DFT results

Compound, Space group, System, Method, Remark, Semilocal electron affinity [eV], Semilocal ionisation energy [eV]
Dy3CdO2(BH4)2Br4F, "Pm, #6", (001) surface plane, r2SCAN+rVV10, 4f levels left out, 3.52, 7.50
Ca2HfO4, "Pbca, #61", (001) surface plane, r2SCAN, -, -0.02, 4.94
Pr2VO4(AsO4), I-4m2, (100) surface, r2SCAN+rVV10, 4f levels left out, 3.99, 7.86
Cu(BF4)F2, "P21/c, #14", (100) surface plane, r2SCAN+rVV10, -, 10.01, 11.19
YBiO4, "P4212, #90", (201) surface plane, r2SCAN+rVV10, -, 5.88, 7.45
VSbO5, C2/c, (110) surface, r2SCAN+rVV10, -, 7.55, 9.91
AgCdGaTe3, "Cm, #8", (010) surface plane, r2SCAN+rVV10, -, 4.44, 4.83
AsP3S6, "P21/m, #11", (001) surface plane, r2SCAN+rVV10, about 0.5 eV less on a face of like energy, 3.50, 5.88
PbSnTe2, "R-3m, #166", (10-14) surface plane, r2SCAN+rVV10, about 0.5 eV less on a face of like energy, 3.85, 4.37
Ba3W2O9, "R-3c, #167", (01-12) surface plane, r2SCAN+rVV10, -, 2.49, 6.40
BaSr4O5, "P63/mmc, #194", (11-220) surface plane, r2SCAN+rVV10, -, 0.35, 3.87
Gd2MgZrO6, "Ibca, #73", (110) surface plane, r2SCAN, from the mean of two faces 1.3 eV apart, 1.58, 5.54
NaHoGe2Te4, P21/m, (001) surface, r2SCAN+rVV10, 4f levels left out, 4.28, 5.22
BeZnAsI, P3m1, (0001) surface, r2SCAN+rVV10, from the mean of two unlike faces, 2.91, 3.96
LiAgF4, "I4/mcm, #140", (100) surface plane, r2SCAN+rVV10, the crystal distorts in a learned potential, 7.77, 9.28
KLiDy2Mo4O16, "C2/c, #15", (001) surface plane, r2SCAN+rVV10, 4f levels left out, 3.00, 6.54